Calculated properties

low-density non-crystalline InGaZnO4 (mass density 5.24 g/cm³), Ga atom (neighbours O at 1.78, 1.86, 1.88 and 1.93 Å; nearest metal Zn at 2.75 Å), defect-free, quenched sample 8; HSE06 ΔSCF on r2SCAN geometries (remark: not checked against measurements; a learned potential made the glass); E_B(Ga 2p) − ⟨E_B(Ga 2p, defect-free film)⟩: -0.09 eV